Computed values

Ta at the Σ5 (001) twist grain boundary in fcc Cu, substituting for Cu, 3.13 solute atoms per nm² by r2SCAN -> minimum Ta-Cu distance 2.66 Å, Bader charge q<sub>B</sub> of the Ta impurity 1.22 e, dilation normal to the GB plane relative to the clean GB 0.13 Å